{"compound": "amorphous InGaZnO4 (a-InGaZnO4)", "system": "Ga atom (bonded to 5 O; to 6 O without the defect; 2.31 Å from the defect) at an O vacancy (charge 0; the missing O was bonded to 1 In and 3 Ga; nearest metals Ga at 1.8 Å, Ga at 2.3 Å, Ga at 2.3 Å, In at 2.4 Å and Ga at 3.6 Å)", "method": "LAK on r²SCAN geometries", "remark": "such values missed their lab check; a learned potential made the glass; it may ionize in a larger cell", "quadrupole interaction constant C_Q of the ⁷¹Ga nucleus [MHz]": 16.6}
{"compound": "r-TiO2 (rutile phase)", "system": "(100) film at -3% biaxial strain, space group Pnnm, the ideal rutile cell's axes", "method": "DFT (LDA)", "remark": "the same calculation in r2SCAN+rVV10 missed its lab check; r2SCAN+rVV10 missed a lab check of how strain shifts anatase's soft mode; undoped rutile TiO2 comes out much too soft", "soft-mode frequency along the a axis [cm-1]": 139, "soft-mode frequency (E ∥ b) [cm-1]": 173, "soft-mode frequency (E ∥ c) [cm-1]": 188, "fraction of the a-axis ionic permittivity due to the soft mode": 0.96, "relative contribution of the soft mode to the lattice dielectric constant along b": 0.94, "fraction of the c-axis ionic permittivity due to the soft mode": 1}